Computed values

Task: estimate the r²SCAN+U result for NiMgO₂ (P4/mmm) (temperature: 300, grain: 20) (remark: without scattering by spins).
Answer: lattice thermal conductivity along the most conductive direction at 300 K (BTE, r2SCAN+U) 46.79 W/(m K), orientation-averaged κph at 300 K with all elements monoisotopic (Boltzmann transport, r2SCAN with a Hubbard U correction) 48.06 W/(m K), κL along a at 300 K (BTE, r2SCAN+U) 46.79 W/(m K), lattice thermal conductivity along the b axis at 300 K (BTE, r2SCAN+U) 46.79 W/(m K) and c-axis lattice thermal conductivity at 300 K from the Boltzmann transport equation with r2SCAN+U 42.73 W/(m K)